Computed values

* In6N5P [P31m]: PET-MAD-S 1.6+D3(BJ) (machine-learned potential) heat of formation -0.1 eV per atom
* Ga2Cu4Pt5Ni [C2/m]: PBEsol heat of formation -0.4 eV per atom
* SnSTe [P3m1]: HSE06+D3(BJ) heat of formation -0.3 eV per atom
* Ga3B2P5 [Imm2]: PET-MAD-S 1.6+D3(BJ) (machine-learned potential) heat of formation -0.4 eV per atom